HfNbN$_2$ [Pbcm, No. 57] was studied in r2SCAN meta-GGA, where its g(E$_F$) equals 0.29 per eV per atom. Nb$_2$Ni$_3$Cu [P6$_3$/mmc, No. 194] was studied in r2SCAN meta-GGA, where its g(E$_F$) equals 0.73 per eV per atom.